Computed values

monoclinic Li4Mg2SiGeO8 (space group Pm, monoclinic) by MACE-MPA-0 (machine-learned potential) => mean atomic volume 11.0 Å³ per atom
hexagonal LaPdIn (space group P-62m, hexagonal) by DFT-PBE => formation energy per atom -0.81 eV per atom
cubic AlB3As4 (space group P-43m, cubic) by DFT-r2SCAN => wavenumber of the lowest-lying optical phonon at the Brillouin zone centre (negative if imaginary) 153.0 1/cm
rhombohedral MoSTe (space group R3m, rhombohedral) by r2SCAN+rVV10 => C33 49.82 GPa, C44 15.63 GPa, Poisson's ratio from the Hill-averaged bulk and shear moduli 0.233